4H-carborundum, Te on the C site, 4H polytype, quasi-cubic C site, charge q = 0, defect density 1 × 10²⁰ cm⁻³ by r2SCAN + T-matrix and Boltzmann transport (remark: this method missed its lab check) => mean phonon-defect scattering rate (2 THz) 2.2 ns⁻¹, mean phonon-defect scattering rate (3 THz) 33 ns⁻¹, mean phonon-defect scattering rate (4 THz) 740 ns⁻¹, mean phonon-defect scattering rate (6 THz) 89 ns⁻¹, mean phonon-defect scattering rate (8 THz) 110 ns⁻¹, mean phonon-defect scattering rate (12 THz) 140 ns⁻¹
ZnInGaO4 (IGZO) in R3m, P on the In site, ordered cell, defect charge +2, defect density 1e20 cm⁻³, scattering by free carriers not included by HSE06 (partly with r2SCAN force constants) + T-matrix and Boltzmann transport (remark: the same calculation in r2SCAN missed its lab check on dopants that give free carriers; the defect's scattering is probably a little low; the real, disordered material conducts heat much less well) => mean phonon-defect scattering rate (0.5 THz) 0.036 ns⁻¹, mean phonon-defect scattering rate (1 THz) 0.59 ns⁻¹, mean phonon-defect scattering rate (1.5 THz) 3.4 ns⁻¹, mean phonon-defect scattering rate (2 THz) 15 ns⁻¹, mean phonon-defect scattering rate (3 THz) 94 ns⁻¹, mean phonon-defect scattering rate (4 THz) 110 ns⁻¹